RPBE ΔSCF on r2SCAN+rVV10 geometries gives a surface Ru atom (bonded to H and 9 Ru; level with the adsorbate-free surface's top heavy atom; one of 4 alike) beside reacted Ru(EtCp)2 (split into C14H16Ru (on Ru) and 2 × H (on Ru)) on Ru(0001) (clean surface) (adsorbed at a surface density of 0.99 × 10¹⁴ per cm²) (remark: its lab check passed, but had no case like this; other products may be lower) a Ru 3d5/2 core-level binding energy (CLBE, Fermi-level reference, aligned to one measured peak) of 279.65 eV and a Ru 3d5/2 binding energy shift relative to the substrate peak of -0.35 eV.

RPBE ΔSCF on r2SCAN+rVV10 geometries gives a surface Ru atom (bonded to 6 Al and 4 Ru, and to C and S of the adsorbate; 0.2 Å above the adsorbate-free surface's top heavy atom) beside reacted thiophene (rearranged) on bare RuAl(110) surface (adsorbed at a surface density of 1.00 × 10¹⁴ per cm²) (remark: its lab check passed, but had no case like this; its calibration, in a metal, may not carry over; other products may be lower) a Ru 3d5/2 core-level binding energy (CLBE, Fermi-level reference, aligned to one measured peak) of 279.32 eV.